* Hf3Te2 (space group I4/mmm), Pb substituting for Hf (13-fold site), 1 in 15: r2SCAN+D3(BJ) lattice constant a 3.715 Å, lattice constant c 18.24 Å, mean distance from the doped site to its 13 nearest neighbours 3.345 Å, change in volume per atom 2.143 %
* BaSiS3 (space group C2/m): GGA-PBEsol energy of formation -1.38 eV/atom
* Ru3ZnSi2 (ruthenium zinc silicide) (space group P4/mmm, no. 123), (101) facet, 11.1 Å thick layer: GGA-PBEsol (remark: doubtful) density of states within about 0.2 eV of the Fermi level 0.660 states/eV per atom
* ordered ZnSnP0.5Sb1.5 (space group C2, no. 5): r²SCAN lattice constant a 13.71 Å, lattice constant b 6.164 Å, lattice constant c 6.143 Å
* Cd2Zn2S3Se (space group R3m), neutral S vacancy (next to 4 Cd), 32-atom cell: HSE theoretical widest gap near the Fermi level 2.090 eV, theoretical gap between filled and empty levels 2.090 eV
* Zn2SiF8 (space group C2/m), (001) surface, 8.5 Å film: HSE surface energy 0.13 J/m2
* La3AuS6 (lanthanum gold sulfide) (space group P-1, no. 2), substitutional Y impurity at the La site (7-fold site), 1/9 substitution: TM (remark: doubtful: it includes the strain energy of another functional's geometry) substitution energy 0.25 eV
* Mg4La5Al intermetallic (space group P4/mmm, no. 123), neutral Mg on the Al site, 40 atoms/cell: r2SCAN+D3(BJ)-ATM+SOC density of states within about 0.4 eV of the Fermi level 0.942 states/eV per atom
* Y4Ag2ZnAl intermetallic (space group R-3m, no. 166): PET-OMat-S (machine-learned potential) energy of formation -0.36 eV/atom
* Rb3CoH6 (rubidium cobalt hydride) (space group Fm-3m, no. 225): r2SCAN+rVV10 mean electron mass 0.74 m_e
* Ta8AgAu3 intermetallic (space group P1, no. 1): PET-OMat-S (machine-learned potential) volume 18.1 Å³/atom
* (100)-oriented TaCsSBr4 surface (space group C2, no. 5), 16.9 Å thick layer: HSE ionization energy 7.31 eV
* (100)-oriented ordered Hg0.2Zn0.8S0.2Te0.8 surface (space group Imm2, no. 44), 6.4 Å thick layer: GGA-PBEsol surface energy 0.33 J/m2
* (010)-oriented Ga6P5Sb surface (space group Cm, no. 8), 17.6 Å thick layer: LDA electron affinity 4.55 eV
* Hf4NiAl (space group P4/mcc), neutral Hf vacancy, 24-atom cell, from the pure elements: MACE-MPA-0 (machine-learned potential) defect formation energy 2.62 eV
* ordered Hg0.2Zn0.8Te (space group I-4m2, no. 119), substitutional Bi impurity at the Te site (site 1 of 3), 1/25 substitution: GGA-PBEsol theoretical widest gap near the Fermi level 0.579 eV, theoretical gap between filled and empty levels 0.000 eV